Simulation summary

DFT-LDA run on GeSb2SeTe3 (R3m) (remark: doubtful: it includes the strain energy of another functional's geometry) finished: ΔE_f = -0.13 eV/atom
GGA-PBEsol run on Sr6Ca5La3 (Pm) finished: ΔE_f = 0.12 eV/atom